Compound	Space group	System	Theory	Remark	Result
Si0.5Ge0.5(100)-2×1 passivated with one chlorine atom per dimer atom	-	recoil ejection of Cl from the surface, Cl recoil perpendicular to and away from the surface, site 0.11 Å below the outermost atom, 1 Cl–Si surface bond, cell area 1.22 nm², 0 K	HSE06 on r2SCAN geometries	not checked against measurements	frozen-atom removal energy (to take neutral Cl far away with every atom frozen) 4.07 eV
amorphous multicomponent oxide with In, Ga and Zn cations in a mole ratio of 4:1:1	-	Ga atom (neighbours O at 1.88, 1.90, 1.92 and 1.96 Å; H at 1.79 Å; nearest metal In at 3.11 Å; 1.79 Å from the defect) at an O vacancy holding one H (charge +1; as H on metal; the missing O was bonded to 2 In, 1 Ga and 1 Zn; nearest metals Ga at 2.0 Å, Zn at 2.2 Å, In at 2.4 Å, In at 2.6 Å and In at 2.8 Å)	LAK ΔSCF on r2SCAN geometries	not checked against measurements; a learned potential made the glass; without the cell's charged background, about 0.2 eV higher per unit of positive charge	core-level Ga 2p binding-energy shift (relative to its element's mean in the defect-free film) -0.03 eV
gas-phase reaction NbH3Cp2 → NbHCp2 + H2	-	-	a collision-limit estimate on PBE0-D3(BJ) with Lindemann falloff	not checked against measurements; the products need a change of spin	log10 of an upper bound on the rate constant in s⁻¹ (300 °C, in 100 Pa of N2) 6.5
Ru (ruthenium)	-	O hopping between interstitial positions, path: the lowest for long-range travel along one line	DFT-PBEsol	-	migration barrier 1.06 eV
chlorine incorporated in place of oxygen in an amorphous In-Ga-O network (In-to-Ga ratio of 2 to 1)	-	E_F = E_C, relative to ½Cl2 and ½O2, O site with In neighbors at 2.16, 2.17, 2.25 and 2.30 Å in the pristine host	DFT (r2SCAN)	a learned potential made the glass; not checked against measurements; one site in one model; may include the glass's own relaxation	formation energy (charge +1) 1.68 eV
slab model of the monoclinic Hf0.5Zr0.5O2 (111) surface (P21/c, free-standing, 5 cation layers)	-	Hf/Zr alternating plane by plane, coverage of 4 added O (as peroxide) per 49 Å² on each face	r2SCAN+rVV10	not checked against measurements; the k-mesh can miss a band edge	ionisation energy (face with the higher vacuum level) 7.28 eV; ionisation energy (face with the lower vacuum level) 7.14 eV; electron affinity (face with the higher vacuum level) 4.24 eV; electron affinity (face with the lower vacuum level) 4.09 eV; theoretical band gap (counting any surface states) 3.05 eV
an O vacancy with added NH near the interface of amorphous HfO2 on amorphous InGaZn4O7	-	0.6 Å into the amorphous InGaZn4O7 from interface 1	HISS	one site in one model; a metastable level in HSE06; the passivant doesn't stay bonded at the defect; includes a wider rearrangement of the stack; the same calculation in HSE06 missed its lab check	transition level above valence band of amorphous InGaZn4O7 (+4/+3) 2.00 eV
isolated neutral Li–Rh diatomic system	-	interaction energy as a fraction of the bare internuclear repulsion, lowest state identified	scalar-relativistic r2SCAN	not checked against measurements	screening function (0.8 Å apart) 0.0244; screening function (0.9 Å apart) 0.0165; screening function (1 Å apart) 0.0109; screening function (1.1 Å apart) 0.00710; screening function (1.2 Å apart) 0.00460; screening function (1.3 Å apart) 0.00299
bond-breaking step that turns adsorbed CH3CH2CH2CH2 into adsorbed CH3CH2CH2CH plus hydrogen adatom on Co/Si-terminated CoSi(100)	-	-	RPBE//rev-vdW-DF2	-	activation barrier from the adsorbed reactant 0.61 eV
reaction Rh(acac)(cod)* → Rh(CH3C(O)CHC(CH2)O)(cod)* + H* on Rh(111) precovered with 5.7 NH per nm²	-	1.57 nm² cell, acac: acetylacetonate, cod: 1,5-cyclooctadiene	harmonic transition-state theory on RPBE//rev-vdW-DF2	may be too fast, as any rise to the separated fragments isn't counted; the reactant is unbound in this method, so this means little	log10 of the forward rate constant in s⁻¹ (200 °C) -21.4; log10 of the forward rate constant in s⁻¹ (300 °C) -15.8; log10 of the forward rate constant in s⁻¹ (400 °C) -11.8
amorphous SiO2 with 4.1×10¹⁴ OH/cm²	-	reaction O-[C4H12NSi]* + HfCp(NMe2)3 → O-Hf(C5H5)(NMe2)2* + [C4H12NSi]NMe2 (HfCp(NMe2)3 = (cyclopentadienyl)tris(dimethylamido)hafnium) at a full inhibitor layer of bis(dimethylamino)dimethylsilane (bound by SiMe2(NMe2)2 + H* → SiC4H12N* + C2H7N; 2.1 per nm²), 10 Pa gas pressure, 1.45 nm² cell	transition-state theory on optB88-vdW//r2SCAN+rVV10	not checked against measurements; an unconfirmed saddle; one patch of a glass that a learned potential made; the slab has a lower form; with estimated vibrations	log10 of the net rate per site in s⁻¹, ignoring competing reactions (150 °C) -23.6; log10 of the net rate per site in s⁻¹, ignoring competing reactions (250 °C) -20.2; log10 of the net rate per site in s⁻¹, ignoring competing reactions (350 °C) -17.8
RhSi	Pnma	r2SCAN structure, axes b < a < c	hybrid DFT (HSE06)	-	product ρλ of resistivity and mean free path (constant mean free path, along a) 130 ×10⁻¹⁶ Ω m²; product ρλ of resistivity and mean free path (constant mean free path, along b) 19.8 ×10⁻¹⁶ Ω m²; product ρλ of resistivity and mean free path (constant mean free path, along c) 31.2 ×10⁻¹⁶ Ω m²; product ρλ of resistivity and mean free path (constant mean free path, from the conductivity's mean over directions) 33.2 ×10⁻¹⁶ Ω m²
gas-phase reaction Ru(acac)2(CO)2 → Ru(acac)2(CO) + CO	-	acac: acetylacetonato	a collision-limit estimate on CCSD(T)//PBE0-D3(BJ)	not checked against measurements	log10 of an upper bound on the high-pressure rate constant in s⁻¹ (200 °C) -0.3; log10 of an upper bound on the high-pressure rate constant in s⁻¹ (300 °C) 2.9; log10 of an upper bound on the high-pressure rate constant in s⁻¹ (400 °C) 5.1
beta-gallium oxide	C2/m, no. 12	Be–C complex (Be_Ga–C_O), charge +3, at a 6-fold site of Ga and a 4-fold site of O, C1 but nearly Cs symmetry, local vibrational mode: the 3rd highest of 3, mainly a stretch of O-Be	DFT (r2SCAN)	its lab check passed, but had no case like this	isotope shift of the harmonic wavenumber (¹⁸O in place of ¹⁶O at an O 1.56 Å from the defect's Be) -13.2 cm-1
decomposition of surface-bound CH3CH2OH to surface-bound CH2CH2OH and hydrogen adatom on W(110)	-	-	RPBE//rev-vdW-DF2	not checked against measurements	reaction energy (each species adsorbed separately) -0.26 eV
amorphous TiO2 with 4.1×10¹⁴ OH/cm²	-	reaction Ru(acac)3 → Ru(acac)2* + acac* (Ru(acac)3 = tris(acetylacetonato)ruthenium), lateral cell area: 1.46 nm²	HSE06-D3(BJ)//r2SCAN+rVV10	r2SCAN+rVV10 missed its lab check on barriers; a lower, reacted state exists; one patch of a glass that a learned potential made	activation barrier (from the adsorbed state) 1.53 eV